{"compound": "β-Si3N4(0001) with NH2 and NH coverages of 6.0 and 6.0 nm⁻²", "system": "etch step (*N)2(*NH)Si(OCH3) + HCl(g) → (*N)2(*NH)SiCl + CH3OH(g) (HCl replacing OCH3), 1.50 nm² surface cell", "method": "r²SCAN+rVV10", "remark": "the saddle may be that of another motion", "Δμ⊥ per cell (initial surface → TS, outward positive) [e Å]": -0.84}
{"compound": "In-Ga-Zn oxide (amorphous, 1:2:1 metal atomic ratio)", "system": "O atom (bonded to 2 Ga and 1 Zn; 3.17 Å from the defect) at an O vacancy (charge 0; the missing O was bonded to 1 In and 2 Ga; nearest metals Ga at 1.6 Å, Ga at 1.6 Å, In at 2.9 Å, Ga at 3.1 Å and Zn at 3.1 Å)", "method": "r2SCAN", "remark": "not checked against measurements; a learned potential made the glass; with the core hole its sign may differ", "O 1s binding energy shift in the initial-state approximation, relative to the O mean in the pristine film [eV]": 0.36, "defect-induced initial-state shift in the O 1s binding energy of the same atom [eV]": -0.12}
{"compound": "HZO (HfZrO4)", "space_group": "No. 7", "system": "Y–N complex (Y_Hf–N_O), polar orthorhombic phase, Hf and Zr in alternate (001) planes, charge 0, at a 3-fold site of O, C1 symmetry, local vibrational mode: the only one, an asymmetric O-N-Zr stretch", "method": "r2SCAN", "remark": "its lab check passed, but had no case like this; may lie within the host's longitudinal optical band", "isotopic shift in harmonic frequency on replacing the defect's ¹⁴N with ¹⁵N [cm-1]": -15.1, "change in harmonic vibrational frequency on ¹⁸O labelling of one ¹⁶O lying 1.53 Å from the N of the defect [cm-1]": -13.0}
{"compound": "a-In-Ga-Sn-O (In:Ga:Sn = 1:1:1) containing an H_i defect", "system": "charge -1, H bonded to an O whose neighbours are Sn at 2.18 Å, In at 2.18 Å, In at 2.30 Å, next O at 1.5 Å from the H", "method": "r2SCAN", "remark": "a learned potential made the glass; this method's wavenumbers just missed their lab check", "harmonic vibrational frequency of the O-H stretch [cm-1]": 2491, "O–H distance [Å]": 1.028, "QTAIM charge of H [e]": 0.62}